Simulation summary

gaseous ZnEt(OEt)⁻, doublet, anion of: ethoxo(ethyl)zinc by ωB97X-D3(BJ) (remark: the ion is at best metastable) => zero-point energy EZP 3.597 eV
gaseous Mo(NtBu)Cl2⁻, doublet, anion of: (tert-butylimido)dichloromolybdenum by ωB97X-D3(BJ) (remark: a ground state's spin is unsure) => zero-point energy EZP 3.500 eV
gaseous Mo(CO)2(CNMe)⁺, doublet, cation of: dicarbonyl(methyl isocyanide)molybdenum by ωB97X-D3(BJ) (remark: a ground state's spin is unsure) => zero-point energy EZP 1.759 eV
gaseous In(SH)2, name: bis(sulfanyl)indium by ωB97X-D3(BJ) => zero-point energy EZP 0.495 eV, lowest vibrational frequency in the harmonic approximation 84 1/cm, highest harmonic vibrational frequency 2758 1/cm